First-principles data

BaSrTi2O6 (space group Fm-3m) by PBEsol => calculated band gap 1.77 eV; vs experiment: Ba0.5Sr0.5TiO3 (alloy, Pm-3m): optical gap 3.96 eV (film)
MgZnTe2 (space group R3m), (11-20)-oriented surface, t_film = 6.6 Å by HSE06@PBE => calculated band gap 2.67 eV
beta-PtI2, (010)-oriented surface, t_film = 12.8 Å by RPBE => calculated band gap 0.50 eV
GaAl2P2N (space group Imm2), (100)-oriented surface, t_film = 3.6 Å by PBE0@PBE => calculated band gap 2.88 eV
CsRbSBr3I3 (space group R3m) by HSE06 => calculated band gap 1.59 eV
GeCSi6 (space group Pm) by revPBE => calculated band gap 0.00 eV
rhombohedral In2O3 by PBE => calculated band gap 1.12 eV; vs experiment: band gap 3.0 eV (corundum type, approximate)
greenockite (CdS), (11-20)-oriented surface, t_film = 8.4 Å by HSE06 => calculated band gap 2.82 eV; vs experiment: bulk CdS (wurtzite, P63mc): band gap 2.5 eV
MgZnO2 (space group P3m1), (11-20) surface, 6.6 Å film by HSE06@PBE => calculated band gap 3.91 eV; vs experiment: Mg0.5Zn0.5O (alloy): band gap 4.5 eV (film, metastable solid solution)
HfZrO4 (space group P21/m), (010) surface, 3.6 Å film by HSE06 => calculated band gap 5.16 eV
NaAgO (space group F-43m), (110)-oriented surface, t_film = 6.0 Å by HSEsol => calculated band gap 1.38 eV
InAlSb2 (space group R3m), (11-20) surface, 9.0 Å film by PBEsol => calculated band gap 0.73 eV